Cu2As2ClF9 in No. 1, middle pair | LDA (remark: not the ground state) | calculated widest band gap in the vicinity of the Fermi level: 3.142 eV | calculated occupied-unoccupied gap: 0.040 eV
Mn3NaO6 in No. 12, (010) slab, 4.2 Å film | r2SCAN+rVV10 | ionization potential (IP): 5.6 eV
Mo2TaW6Nb3 in No. 71 | r2SCAN+SOC | volume: 16 A^3/atom
AlZn3Pd4Sr2 in No. 115, Tl_Al, 1 in 4 | r2SCAN+SOC | density of states within about 0.4 eV of the Fermi energy: 0.395 states/eV per atom
CuCaSrSb in No. 119 | PBEsol | G_VRH: 23.65 GPa | Young's modulus (Voigt–Reuss–Hill average): 59.56 GPa | ΔE_mix vs. Fm-3m Sr2CuSb and Fm-3m Ca2CuSb: 13.39 meV atom⁻¹ | Poisson's ratio (Hill): 0.259 | polycrystalline longitudinal elastic wave velocity vl: 3.873 km/s | transverse acoustic velocity vT in polycrystalline form: 2.209 km/s
A15 Mo3Ge, Sr_Mo, 1 in 24 | HISS | density of states within about 0.4 eV of the Fermi energy: 0.382 states/eV per atom
Ir2NbTiY in No. 119, (100) slab, 8.6 Å film | r2SCAN+SOC | density of states within about 0.2 eV of the Fermi energy: 0.932 states/eV per atom
pyrite-type GeN2 in No. 205, (001) slab, 4.7 Å film | r2SCAN | ionization potential (IP): 5.3 eV
Y2Pt3AlGe4 in P-4m2, Pb substituting for Ge (site 3 of 3), 1 in 16 | r2SCAN | cell length a: 4.108 Å | length of lattice vector c: 11.08 Å | average of the 5 shortest interatomic distances from the doping site: 2.782 Å | per-atom volume change ΔV/V0: 2.201 %
L21 InCu2Sm | r2SCAN (remark: not the ground state) | density of states within about 0.2 eV of the Fermi energy: 2.134 states/eV per atom | Fermi-surface average of vF: 1.409 10⁵ m/s | DOS spin polarization near EF: 71.99 %
Ca2N in No. 166, C_N, 1 in 16 | HSE06 | substitution energy E_sub: 3.5 eV
Nb2GeO6 in No. 9 | HSE06 | cell length a: 16.84 Å | lattice constant b: 4.864 Å | length of lattice vector c: 5.576 Å | angle β between the conventional lattice vectors a and c: 89.64 °